First-principles data

AM05 predicts that the (110) surface of TaRuCoGa (F$\bar{4}$3m, cubic) (8.5 Å slab) has a magnetic moment of 0.00 μB per atom. PBEsol gives the (100) surface of CaCu$_{2}$GeS$_{4}$ (I$\bar{4}$2m, tetragonal) (8.7 Å slab) a theoretical smallest direct gap of 1.109 eV.